Cd3Se2Te3Zn2 [Cm, no. 8] by r2SCAN+D3(BJ)-ATM => formation energy per atom -0.6 eV atom⁻¹
AgBr6Cs2Cu [I4/mmm, no. 139] by DFT-r2SCAN => formation energy per atom -1.2 eV atom⁻¹
Zr3O2 [R-3c] by WC (remark: doubtful: it includes the strain energy of another functional's geometry) => formation energy per atom -2.2 eV atom⁻¹
BrCaEuP [P2/m, no. 10] by MACE-MPA-0 (machine-learned potential) => formation energy per atom -1.6 eV atom⁻¹
Ag4Co4CuRu3 [Cm, no. 8] by DFT-PBEsol => formation energy per atom 0.5 eV atom⁻¹
Al3Ga5N4P4 [P1, no. 1] by DFT-r2SCAN => formation energy per atom -0.6 eV atom⁻¹
MoNbSe4 [Pmma, no. 51] by rev-vdW-DF2 (remark: doubtful: it includes the strain energy of another functional's geometry) => formation energy per atom -0.8 eV atom⁻¹
MgAg4Al2 [R-3m] by WC (remark: doubtful: it includes the strain energy of another functional's geometry) => formation energy per atom -0.1 eV atom⁻¹